vacancy-compensated Ga-doped Pca2₁ Hf0.5Zr0.5O2, Ga on 12.5% of cation sites and vacancies on 3.12% of O sites, (001) film, 0% biaxial strain, one Hf14Zr14Ga4O62 SQS
functional: r²SCAN
remark: not checked against measurements; the polar phase is strongly distorted
average clamped static dielectric constant: 24.2
clamped out-of-plane dielectric constant of the film (static): 27.5
⟨ε∞⟩: 4.70
static dielectric constant along the long a axis at fixed strain: 20.0
ε22(0), electronic plus ionic, at fixed strain: 25.2
εcc(0) at fixed strain, c being the polar axis: 27.5

monoclinic (P21/c) Hf0.5Zr0.5O2 with Gd on 6.25% of the cation sites, Ce on 3.12% of the cation sites and compensating vacancies on 1.56% of the O sites, stress-free, one quasi-random Zr15Hf14Gd2CeO63 cell
functional: r²SCAN+rVV10
average clamped static dielectric constant: 18.8
lowest principal static dielectric constant at constant strain: 15.9
intermediate principal component of the static permittivity tensor (clamped): 19.4
highest principal static k value at fixed strain: 21.1

monoclinic (P21/c) HfO2 with Y on 6.25% of the cation sites and Ta on 6.25% of the cation sites, clamped to the polar phase's (001) plane at +2% biaxial strain, in its own lowest orientation, one quasi-random Hf28Y2Ta2O64 cell
functional: r²SCAN+rVV10
remark: not checked against measurements
average clamped static dielectric constant: 17.9
static relative permittivity perpendicular to the film, strain fixed, long and twofold axes in-plane: 20.5
⟨ε∞⟩: 4.58
lowest principal static dielectric constant at constant strain: 14.8
intermediate principal component of the static permittivity tensor (clamped): 18.2
highest principal static k value at fixed strain: 20.6

vacancy-compensated Sc-doped Pca2₁ HfO2, Sc on 12.5% of cation sites and vacancies on 3.12% of O sites, (111) film, 0% biaxial strain, one Hf28Sc4O62 SQS
functional: r²SCAN+rVV10
remark: not checked against measurements
average clamped static dielectric constant: 21.4
clamped out-of-plane dielectric constant of the film (static): 21.0
⟨ε∞⟩: 4.67
static dielectric constant along the long a axis at fixed strain: 19.0
ε22(0), electronic plus ionic, at fixed strain: 21.5
εcc(0) at fixed strain, c being the polar axis: 23.6

monoclinic (P21/c) HfO2 with Al on 12.5% of the cation sites and F on 6.25% of the anion sites, stress-free, one quasi-random Hf28Al4O60F4 cell
functional: GGA-PBEsol
average clamped static dielectric constant: 17.6
lowest principal static dielectric constant at constant strain: 14.9
intermediate principal component of the static permittivity tensor (clamped): 18.2
highest principal static k value at fixed strain: 19.8

baddeleyite-type (P21/c) ZrO2 with Y substituting 6.25% of the cations, dopant-compensating vacancies on 1.56% of the O sites and additional uncompensated vacancies on 1.56% of the O sites, unstressed, disorder represented by a single Zr30Y2O62 quasirandom cell
functional: GGA-PBEsol
remark: not checked against measurements
average clamped static dielectric constant: 20.3
⟨ε∞⟩: 5.43
lowest principal static dielectric constant at constant strain: 17.2
intermediate principal component of the static permittivity tensor (clamped): 20.8
highest principal static k value at fixed strain: 23.0

monoclinic (P21/c) Hf0.5Zr0.5O2 with V on 12.5% of cation sites and N on 6.25% of anion sites, unstressed, disorder represented by a single Hf14Zr14V4O60N4 quasirandom cell
functional: HSE06
average clamped static dielectric constant: 19.8
lowest principal static dielectric constant at constant strain: 16.5
intermediate principal component of the static permittivity tensor (clamped): 20.8
highest principal static k value at fixed strain: 22.1

P21/c ZrO2 with 3.12% of the cations replaced by Ca, charge-balanced by O vacancies at 1.56% site concentration, +1% biaxial strain relative to the polar phase's (001) plane, lowest-energy orientation for this phase, one Zr31CaO63 SQS cell
functional: LDA
remark: not checked against measurements
average clamped static dielectric constant: 19.8
out-of-plane static permittivity at fixed strain, long axis along the film normal and twofold axis in plane: 16.3
⟨ε∞⟩: 5.24
lowest principal static dielectric constant at constant strain: 16.1
intermediate principal component of the static permittivity tensor (clamped): 21.2
highest principal static k value at fixed strain: 22.0

vacancy-compensated Eu-doped Pca2₁ Hf0.5Zr0.5O2, Eu on 18.8% of cation sites and vacancies on 4.69% of O sites, unstressed, disorder represented by a single Hf13Zr13Eu6O61 quasirandom cell
functional: HSE06
remark: the polar phase is strongly distorted; a more distorted form of the stress-free polar phase is lower
average clamped static dielectric constant: 24.6
static dielectric constant along the long a axis at fixed strain: 21.1
ε22(0), electronic plus ionic, at fixed strain: 24.2
εcc(0) at fixed strain, c being the polar axis: 28.6

polar orthorhombic (Pca21) HfO2 with Ta on 6.25% of the cation sites and N on 3.12% of the anion sites, stress-free, one quasi-random Hf30Ta2O62N2 cell
functional: LDA
average clamped static dielectric constant: 21.9
static dielectric constant along the long a axis at fixed strain: 19.6
ε22(0), electronic plus ionic, at fixed strain: 24.1
εcc(0) at fixed strain, c being the polar axis: 22.1

P21/c Hf0.75Zr0.25O2 with 6.25% of the cations replaced by Sr, charge-balanced by O vacancies at 3.12% site concentration, unstressed, disorder represented by a single Hf23Zr7Sr2O62 quasirandom cell
functional: r²SCAN+rVV10
average clamped static dielectric constant: 18.0
lowest principal static dielectric constant at constant strain: 15.1
intermediate principal component of the static permittivity tensor (clamped): 19.0
highest principal static k value at fixed strain: 19.8

polar orthorhombic (Pca21) ZrO2 with Al on 12.5% of the cation sites, Ti on 6.25% of the cation sites and compensating vacancies on 3.12% of the O sites, stress-free, one quasi-random Zr26Al4Ti2O62 cell
functional: HSE06
remark: the polar phase is strongly distorted
average clamped static dielectric constant: 25.3
static dielectric constant along the long a axis at fixed strain: 21.0
ε22(0), electronic plus ionic, at fixed strain: 26.4
εcc(0) at fixed strain, c being the polar axis: 28.4